First-principles data

amorphous InGaZnO4 with 6.9 OH per nm², surface Ga atom (bonded to 5 O; 4.4 Å below the adsorbate-free surface's top heavy atom) beside intact adsorbed AlMe2Cl, coverage 0.86 per nm² by r2SCAN ΔSCF on r2SCAN+rVV10 geometries (remark: its lab check passed, but had no case like this; one small patch, and a learned potential made the glass; the surface is metastable, as it has a lower form; a bond of the surface opens) → core-level Ga 2p3/2 binding-energy shift (relative to the substrate's own line) 0.29 eV, initial-state part of the Ga 2p3/2 shift (relative to the substrate's own line) 0.14 eV, final-state (screening) part of the Ga 2p3/2 shift (relative to the substrate's own line) 0.15 eV